MnP-type PdSi
functional: GGA-PBEsol
DOS within ~0.4 eV of EF: 0.263 states/eV per atom

orthorhombic HfZrV2W2 (space group Pmma, no. 51)
functional: GGA-PBEsol
DOS within ~0.4 eV of EF: 1.030 states/eV per atom